DFT results

When AlN (P63mc) is measured, the thermal conductivity is 180 W/(m K) (substrate ceramic). Calculations on AlN [R3m] with PET-MAD-S 1.6 (machine-learned potential) yield a mean lattice thermal conductivity at 300 K of 206.6 W/(m K), a lattice thermal conductivity across the c axis at 300 K of 230.0 W/(m K) and a mean lattice thermal conductivity at 300 K with a single isotope of each element of 206.8 W/(m K).

With GW (G0W0 from r2SCAN), we obtain for CaBi2HfO6 [R3, no. 146] (-1.2% equibiaxial strain in (0001)) a calculated band gap of 4.47 eV.

With GGA-PBEsol, we obtain for Pd3InCu2 [P-3m1, no. 164] (remark: without LO-TO splitting) a top optical phonon of 247 cm-1.

With PET-MAD-S 1.6 (machine-learned potential), we obtain for TaAs2 [P-1, no. 2] a volume of 18.1 Å³/atom.